compound	space group	case	theory	remark	result
Zr-Nb-Pd compound Zr3NbPd2	-	(110) film, ~10 Å slab cut parallel to {110} of the cubic parent structure, with Ni occupying the outermost Pd sites	PBEsol	-	electronic DOS in a window of about ±0.2 eV centered on the Fermi energy 1.335 states/eV per atom
Ru4AuAl5	P4/mmm	(101) surface, 8.9 Å film	rev-vdW-DF2	-	electronic DOS in a window of about ±0.2 eV centered on the Fermi energy 0.656 states/eV per atom
Nb4Ru5Ni	C2/m	(110) surface, 8.0 Å film	r2SCAN	-	electronic DOS in a window of about ±0.2 eV centered on the Fermi energy 0.788 states/eV per atom
Ca-Y compound CaY3	P63/mmc, No. 194	(10-11) surface, 8.5 Å thin film	MGGAC	-	electronic DOS in a window of about ±0.2 eV centered on the Fermi energy 1.865 states/eV per atom
Ta-W compound Ta5W	Cmmm, No. 65	-	BEEF-vdW	-	electronic DOS in a window of about ±0.2 eV centered on the Fermi energy 1.129 states/eV per atom
TaWS3Se	Pm	sheet, 2 layers	rev-vdW-DF2	-	electronic DOS in a window of about ±0.2 eV centered on the Fermi energy 0.389 states/eV per atom
C1 Ca1 N1 Ni1(100) surface	P4/nmm, No. 129	6.8 Å thin film	TM	doubtful: the average over energy may be far from the value at the Fermi level itself, and can even change the other way	electronic DOS in a window of about ±0.2 eV centered on the Fermi energy 0.438 states/eV per atom
W-Rh-Pt compound WRhPt	Imm2, No. 44	(100) surface, 5.5 Å thin film	r2SCAN+SOC	-	electronic DOS in a window of about ±0.2 eV centered on the Fermi energy 0.753 states/eV per atom
As1 C2 Hf4 Sb1	P-6m2, No. 187	-	r2SCAN	-	electronic DOS in a window of about ±0.2 eV centered on the Fermi energy 0.481 states/eV per atom
Co-Pt compound Co2Pt	-	(110) film, ~7 Å slab cut parallel to {100} of the cubic parent structure, with Ni occupying the outermost Co sites	PBEsol+SOC	-	electronic DOS in a window of about ±0.2 eV centered on the Fermi energy 1.387 states/eV per atom; highest spin magnetic moment among all atomic sites 1.790 Bohr magnetons; largest absolute orbital contribution to an atom's magnetic moment 0.114 Bohr magnetons
Ca-Pt-Au compound Ca2PtAu	P21/m, No. 11	(010) surface, 8.8 Å thin film	r2SCAN	doubtful	electronic DOS in a window of about ±0.2 eV centered on the Fermi energy 0.408 states/eV per atom
Mn	P63/mmc	(0001) surface, 9.9 Å film	PBEsol	-	electronic DOS in a window of about ±0.2 eV centered on the Fermi energy 1.131 states/eV per atom